Calculated properties

compound; space group; case; theory; remark; result
Al3Sc; Pm-3m; La on Sc's site, rich limits set by the pure elements or spontaneous vacancies, ignoring other compounds; PBEsol on r²SCAN geometries; not checked against measurements; "heat of solution of bulk lanthanum at the Al-rich limit -0.72 eV; heat of solution of bulk lanthanum at the Sc-rich limit 1.17 eV"
polar orthorhombic (Pca21) ZrO2 with Al on 9.38% of the cation sites and V on 9.38% of the cation sites; -; stress-free, one quasi-random Zr26Al3V3O64 cell; r2SCAN; "not checked against measurements; the polar phase is strongly distorted; uncertain, as one strain is very soft"; "bulk modulus (Voigt–Reuss–Hill average) 113 GPa; Hill shear modulus, GH 45 GPa"